Ti in place of one Si atom in the top plane of the Si-terminated IrSi(011) surface, axes b < a < c by BEEF-vdW on rescaled rev-vdW-DF2 geometries (remark: the same calculation in rev-vdW-DF2 missed its lab check on pure metals) → Ti_Si defect formation energy with chemical potentials from solid Ti and solid Si 0.25 eV